Crystal & Space group & Case & Method & Remark & Surface energy per unit area [J/m2] \\
\hline
HfNbMn₄ & P6₃mc & (0001) slab & r2SCAN & - & 2.44 \\
Mo₅B₃ & I4/mcm & (105) slab & r2SCAN & - & 3.33 \\
PbHg₂F₆ & Immm & (100) slab & r2SCAN & - & 0.33 \\
Th₂COTe & P3m1 & (0001) slab & r²SCAN+rVV10 & may be polar & 1.25 \\
H₆B₈O₁₅ & Aem2 & (010) slab & r²SCAN+rVV10 & - & 0.47 \\
Ca3Pm3Tl2ON & R3m & (11-20) surface & r²SCAN+rVV10 & - & 1.13 \\
Si₃B₂₂C₄ & P1 & (101̄) slab & r2SCAN & - & 2.43 \\
MnScTiS₄ & Imma & (211) slab & r2SCAN & - & 0.70 \\
FeWO₄Cl & P4/nmm & (001) slab & r²SCAN+U+rVV10 & - & 0.32 \\
Li₃AlF₆ & C2/m & (010) slab & r2SCAN & perhaps lowered by a distortion & 0.33 \\
Sc₂V₅Co₆Sb₇ & I4̄m2 & (001) slab & PBEsol & - & 0.73 \\
WO₂I₂ & I4/m & (130) slab & r²SCAN+D4 & - & 0.07 \\
CdMnO₃ & R3̄c & (101̄4) slab & r²SCAN+U & - & 1.12 \\
Zr₂Mn₃Ge & P6₃/mmc & (101̄2) slab & r2SCAN & - & 1.96 \\
Tl₂In₂Se₃ & P2₁/c & (102̄) slab & r²SCAN+rVV10 & - & 0.50 \\
Na₂MgSc₂Te₅ & P3m1 & (112̄0) slab & r²SCAN+rVV10 & - & 0.65 \\